As1 K1 Rb1 (R-3m)
functional: DFT (r2SCAN)
bulk modulus: 17 GPa

Ag6 Si1 Zn1 (P-6m2)
functional: DFT (r2SCAN)
bulk modulus: 103 GPa